Computed values

crystal	system	theory	remark	atomic s spin population ρ_s in the PAW sphere [electrons]	atomic p spin population (PAW sphere) [electrons]
amorphous InGaZnO4 of low density (4.75 g/cm³)	O atom (neighbours Ga at 1.83 Å (which has 4 O), Zn at 1.94 Å (4 O), In at 2.06 Å (4 O); 2.85 Å from the defect) at an O vacancy (charge +1; the missing O was bonded to 1 In, 1 Ga and 1 Zn; nearest metals In at 1.7 Å, Zn at 1.9 Å, Ga at 2.7 Å, Zn at 2.9 Å and Zn at 3.6 Å)	LAK on r2SCAN geometries	a learned potential made the glass; this form is never the stable one in HSE06	0.005	0.044